First-principles data

Q: What does MS-PBEl give for B substituting for C (site 2 of 4) in Hf5Ti2C7 (space group P-1) (1 in 14)?
A: The average DOS within approximately ±0.4 eV of the Fermi level is 0.167 states/eV per atom.

Q: What does DFT (PBEsol) give for the neutral point defect V_Al (next to 6 Al, 3 W and 3 Zr) in Zr₃W₃Al₂C₄ (space group No. 156) (48-atom supercell, elemental reference states)?
A: The defect formation energy is 3.3 eV.